At the r2SCAN level, monoclinic ordered Sc0.6Al0.4N (C2/m) shows an effective mass of electrons of 0.36 m0.